DFT results

crystal & space group & system & method & remark & equilibrium charge state q at the dislocation core for E_F = E_VBM + E_g/2 [e] & ground-state charge of the defect in bulk material away from the dislocation, E_F at the middle of the band gap [e] & charge transition level ε(+1/0) at the dislocation core, relative to the bulk VBM [eV] & charge transition level ε(0/-1) at the dislocation core, relative to the bulk VBM [eV] & charge transition level ε(-1/-2) at the dislocation core, relative to the bulk VBM [eV] & ε(+1/0) − E_VBM in the bulk [eV] \\
\hline
silicon carbide (SiC) & P6_3mc, no. 186 & Si-site Ni impurity at the basal 90° Shockley partial dislocation with C core, 4H polytype, Burgers vector 1/3⟨1-100⟩, line along ⟨11-20⟩, glide plane (0001), core structure: glide set, with the single-period reconstruction, one defect per 12.3 Å of line & HSE06 on r²SCAN geometries & not checked against measurements & 0.00 & -1 & 0.54 & 1.69 & 2.23 & 0.40 \\